{"formula": "4H-SiC", "case": "(H_i–P_Si) defect complex, 4H polytype, charge +1, spin 1/2, on the hexagonal site of Si, about C3v symmetry, nucleus: Si with 4 C at 1.87 to 1.92 Å, 3.15 Å from the atom with the most spin, mean of 6 alike", "xc": "DD-PBE0 on HSE06 geometries", "remark": "this charge is never the stable one", "net spin on the atom (in its Voronoi cell) [electrons]": 0.011}
{"formula": "Si", "case": "(H_i–Sn_Si) defect complex, charge 0, spin 1/2, about C3v symmetry, nucleus: H with 1 Si at 1.56 Å, part of the defect, 4.39 Å from the atom with the most spin", "xc": "r2SCAN on HSE06 geometries", "remark": "this charge is never the stable one; sensitive to the k-mesh", "net spin on the atom (in its Voronoi cell) [electrons]": 0.068}
{"formula": "monoclinic HfO2", "sg": "P21/c", "case": "Al on Hf's site next to F on O's site, charge +1, spin 1/2, on the O site with 3 Hf at a mean 2.08 Å, about C1 symmetry, nucleus: O with 3 Hf at 2.05 to 2.15 Å, 2.67 Å from the atom with the most spin", "xc": "r2SCAN on HSE06 geometries", "remark": "a lower, rearranged state exists", "net spin on the atom (in its Voronoi cell) [electrons]": 0.085}